According to PET-OMAD-S (machine-learned potential), tetragonal pentatungsten trisilicide (-1% uniaxial strain along [001]) has an energy relative to the unstrained cell of 1.495 meV/atom and a uniaxial stress, positive in tension of -3.451 GPa.